Simulation summary

* Pb2ZrTiO6 (R3m), Al on Ti's site: r2SCAN meta-GGA distance from the Al atom to its nearest neighbour, O (charge 0) 1.91 Å, displacement of the Al atom from the lattice site (charge 0) 0.14 Å, distance from the Al atom to its nearest neighbour, O (charge -1) 1.91 Å, displacement of the Al atom from the lattice site (charge -1) 0.07 Å
* a-Al<sub>2</sub>O<sub>3</sub> with an OH site density of 7.2 sites/nm², reaction OH* + CF3C2H4SH → C3H4F3S* + H2O, slab cell with a surface area of 1.11 nm²: r²SCAN+rVV10 (remark: this method missed its lab check on barriers; a lower path may exist; one patch of a glass that a learned potential made; the slab has a lower form) activation barrier (from the adsorbed state) 0.87 eV, transition-state energy (relative to the separated reactants) -0.12 eV
* an isolated pair of neutral F and I atoms, lowest electronic state found, relative to the separate atoms: scalar-relativistic r²SCAN (remark: not checked against measurements) interaction energy (1.8 Å apart) -2.827 eV
* rupture of the Zr–O linkage of Zr(OH)<sub>3</sub>–OSi(OH)<sub>3</sub> (a molecular model of zirconium silicate) on reaction with HCl in water, 1 M pre-complexed etchant, +3 explicit H2O, new metal-ligand bond forms first: ωB97M-V/C-PCM//B3LYP-D4 (remark: this method missed its lab check; the vibrations don't confirm a saddle; the metal has fewer neighbors than in many solids, so may react far more easily than its film; the metal may hold too few waters; ωB97M-V's barriers on metals are below measured ones; forms with a further bridge, which can be much lower, were left out) Gibbs energy barrier at 25 °C (largest rise from the reactants or any minimum reached first) 83.9 kJ/mol, log10 of the Eyring rate per bond in s⁻¹ (25 °C, 1 mol/L of preassociated etchant) -1.9
* Ta-doped β-Ga<sub>2</sub>O<sub>3</sub> (C2/m, 2.5% of Ga sites substituted, 9.5×10²⁰ cm⁻³), ordered neutral dopants, site CN = 6 (O neighbors), undoped-host lattice (r2SCAN), w/o SOC: LAK on r²SCAN geometries (remark: not checked against measurements; one dopant per cell can't show mixed charge states) number of free electrons per dopant 1
* bare RuAl(110), Co atom (in C10H9Co2O4; bonded to 4 C and Co, and to 2 Al and 2 Ru of the surface) of reacted dicobalt hexacarbonyl tert-butylacetylene (split into C10H9Co2O4 (on Al and Ru), 2 × CO (on Ru) and H (on Ru)), coverage 1.00 per nm²: r²SCAN on r²SCAN+rVV10 geometries (remark: other products may be lower) Bader charge of Co (ground state) 0.20 e, Bader charge of Co (with the core hole, counting its charge) 0.15 e, adsorbate's gain of Bader electrons with the core hole (which overstates the charge transfer) 0.88
* an O vacancy holding one H in amorphous Sn-Zn oxide (Sn:Zn = 1:2), charge +1, with H bonded to Zn at 1.74 Å, Sn at 1.87 Å, and 2.64 Å from the nearest O: r2SCAN meta-GGA (remark: a learned potential made the glass; this method's wavenumbers just missed their lab check) highest harmonic wavenumber of H 1339 cm-1, Bader charge of H -0.40 e
* Al (Fm-3m), F<sub>i</sub> defect, F<sub>2</sub> partial pressure of 1 bar, provided no compound precipitates: PBEsol on rescaled r²SCAN geometries (remark: not checked against measurements; beyond the dilute limit, so only a formal value) log10 of the solubility in F atoms per host atom (100 °C) 24.8, log10 of the solubility in F atoms per host atom (400 °C) 12.2, log10 of the solubility in F atoms per host atom (800 °C) 6.4
* L11 PtCu (R-3m): PBEsol + Boltzmann transport (remark: the same calculation in r2SCAN missed its lab check) phonon-limited resistivity at 373 K (along a) 3.55 μΩ cm, phonon-limited resistivity at 373 K (along c) 5.70 μΩ cm, phonon-limited resistivity at 373 K (averaged over directions) 4.06 μΩ cm
* the gas-phase reaction La(iPr-fmd)3 + NH3 → La(NH2)(iPr-fmd)2 + HiPr-fmd, iPr-fmd: N,N'-diisopropylformamidinato: transition-state theory on ωB97M-V//PBE0-D3(BJ) (remark: not checked against measurements; the saddle lies below the separated products; the barrier from the reactants' complex may be much higher) log10 of the rate per molecule in s⁻¹ under 100 Pa of the co-reactant (200 °C) -1.9, log10 of the rate per molecule in s⁻¹ under 100 Pa of the co-reactant (300 °C) 0.4, log10 of the rate per molecule in s⁻¹ under 100 Pa of the co-reactant (400 °C) 1.9
* defect complex of an oxygen vacancy and an added nitrogen atom near the a-SiO<sub>2</sub>/a-InGaZnO<sub>4</sub> heterointerface, depth in a-InGaZnO<sub>4</sub> = 1.2 Å, relative to interface 2: r2SCAN meta-GGA (remark: one site in one model; the glass itself may hold the carrier; the same calculation in HSE06 missed its lab check) transition level above valence band of amorphous InGaZnO4 (0/-1) 0.49 eV
* amorphous phase of In-Ga-Zn-O with 3:1:2 cation stoichiometry, O atom (bonded to 2 In and 1 Ga; 3.36 Å from the defect) at an O vacancy (charge 0; the missing O was bonded to 1 In, 1 Ga and 2 Zn; nearest metals In at 1.4 Å, Zn at 1.8 Å, Zn at 2.6 Å, Ga at 3.0 Å and Ga at 3.6 Å): r2SCAN meta-GGA (remark: such values missed their lab check; a learned potential made the glass) quadrupole coupling C_Q of ¹⁷O 5.17 MHz, field-gradient asymmetry η 0.52
* gaseous V(O)H⁻, quartet, anion of: hydridooxovanadium: ωB97X-D3(BJ) harmonic wavenumber (mode 1 of 3 in ascending order) 398 cm-1, harmonic wavenumber (mode 2 of 3 in ascending order) 961 cm-1, harmonic wavenumber (mode 3 of 3 in ascending order) 1380 cm-1
* non-crystalline SiO<sub>2</sub>, reaction Si-O + H2 → Si-H + H-O of one molecule with one Si-O bond, before reaction, molecule adjacent to a single bond of length 1.65 Å selected for low TS energy, target Si bound to 4 O, departing O bound to 2 Si with a bond angle of 157°: r²SCAN+rVV10 (remark: a learned potential made the glass) distance from the attacked Si to the leaving O 1.65 Å, distance from the attacked Si to the molecule's attacking H 3.30 Å, distance from the molecule's attacking H to the transferred H 0.74 Å, distance from the leaving O to the transferred H 2.53 Å
* monoclinic Hf<sub>0.5</sub>Zr<sub>0.5</sub>O<sub>2</sub>, space group P21/c, with Lu on 3.12% and Ta on 3.12% of cation sites, zero stress, one Hf<sub>15</sub>Zr<sub>15</sub>LuTaO<sub>64</sub> special quasirandom structure (SQS): DFT-LDA (remark: not checked against measurements) shortest edge of the pseudocubic cell 5.068 Å, middle edge of the pseudocubic cell 5.162 Å, longest edge of the pseudocubic cell 5.225 Å
* dissociative electron ionisation of an isolated WH<sub>2</sub>Cl<sub>2</sub> molecule giving neutral WHCl<sub>2</sub>, H⁺ and 2 outgoing electrons: PBE0-D3(BJ)//ωB97X-D3(BJ) (remark: not checked against measurements) thermochemical threshold energy at 0 K 16.45 eV